tetragonal Rb2CdF2Cl2(100) slab (space group I4/mmm), 6.9 Å film
functional: r²SCAN+D3(BJ)-ATM
calculated smallest direct gap: 4.331 eV

cubic CsLiSeO4(110) slab (space group F-43m), 11.5 Å film
functional: HSE06
calculated smallest direct gap: 5.863 eV

monoclinic Sr4SSe3(110) slab (space group P2/c), 11.0 Å film
functional: r²SCAN
calculated smallest direct gap: 2.927 eV

Sr2ZnPAs (space group Cmc21), (110) surface, 4.1 Å film
functional: optB88-vdW
calculated smallest direct gap: 0.974 eV

Ca2Zr3O8 (space group C2/m), (100) surface, 10.5 Å film
functional: HSE06
calculated smallest direct gap: 4.790 eV

half-Heusler ScNiBi(110) slab (space group F-43m), 4.4 Å film
functional: r²SCAN
calculated smallest direct gap: 0.510 eV

Mg2GeSi2O8 (space group C2/m)
functional: HSE06
calculated smallest direct gap: 5.264 eV

monoclinic CaBiO2Cl (space group P2_1/m)
functional: sX-LDA
calculated smallest direct gap: 4.692 eV

monoclinic Mg3SSe2(010) slab (space group Cc), 18.6 Å film
functional: HSE06
calculated smallest direct gap: 3.873 eV

orthorhombic lithium sulphide(010) slab (space group Pnma), 5.6 Å film
functional: HSE06
calculated smallest direct gap: 4.011 eV

monoclinic CsZnInP2(100) slab (space group C2/m), 13.3 Å film
functional: HISS+SOC
calculated smallest direct gap: 1.672 eV

Cs2Pd3S4 (space group Fmmm)
functional: HISS
calculated smallest direct gap: 3.042 eV